Calculated properties

Task: estimate the DFT-PBEsol result for the band of the symmetric Si-H stretch of SiH3 bonded to Si (one mode per cell) at the reacting site after the step Si2H6(g) → SiH3* + SiH3* (at neighbouring atoms of two dimers in one row (bare Si and bare Ge)) on Si(001)-(2×1):H surface (termination intact outside the sites involved) (2.4 nm² cell) (remark: the product may have lower forms).
Answer: wave number (harmonic) 2128 cm-1

Q: What does DFT-PBEsol give for the band of the antisymmetric N-H stretch of weakly hydrogen-bonded NH2 bonded to Si (2 modes per cell) at the reacting site before the step N-H* + SiMe3Cl → N-SiMe2Cl* + CH4 on NH2/NH-terminated β-Si3N4(0001) (6.0 NH2 nm⁻², 6.0 NH nm⁻²) (1.5 nm² cell) (remark: such values missed their lab check in r2SCAN+rVV10)?
A: The intensity-weighted mean harmonic frequency is 3509 cm-1.

Q: What does DFT-PBEsol give for the band of the symmetric C-H stretch of CH3 bonded to C (mixed with the antisymmetric C-H stretch of CH3 bonded to N; one mode per cell) at the reacting site after the step O-H* + O-Hf(NEtMe)3* → (O)2Hf(NEtMe)2* + HNEtMe (earlier: Hf(NEtMe)4 binds at O-H and loses NEtMe as HNEtMe) on amorphous SiO2 with a surface OH density of 4.1 nm⁻² (1.5 nm² cell) (remark: such values missed their lab check in r2SCAN+rVV10; one small patch, and a learned potential made the glass; the product may have lower forms)?
A: The wave number (harmonic) is 2953 cm-1.

Q: What does r2SCAN+rVV10 give for the band of the rock of CH3 bonded to Si (mixed with the antisymmetric Si-C stretch of CH3 bonded to Si; the 3rd highest in wavenumber of 3 such; 2 modes per cell) at the reacting site after the step O-H* + SiMe3(NMe2) → O-SiMe3* + HNMe2 on hydroxyl-covered monoclinic HfO2(001) with 7.6 bridged OH groups per nm² (1.1 nm² cell) (remark: such values missed their lab check in r2SCAN+rVV10; the product may have lower forms)?
A: The intensity-weighted mean harmonic frequency is 674 cm-1 and the harmonic wavenumber after deuteration (H → D) is 519 cm-1.